Computed values

According to HSE06 ΔSCF on r2SCAN+rVV10 geometries, a surface Zn atom (bonded to 3 O, and to O of the adsorbate; 0.1 Å above the adsorbate-free surface's top heavy atom) beside reacted acetic acid (split into C2H3O2 (on Zn) and H (on O)) on bare (10-10) facet of hexagonal wurtzite ZnO (θ = 0.75 nm⁻²) (remark: its calibration, in a metal, may not carry over; other products may be lower) has a Zn 2p3/2 binding energy (referenced to the vacuum level of the adsorbate-free surface, calibrated to one measured line) of 1026.14 eV.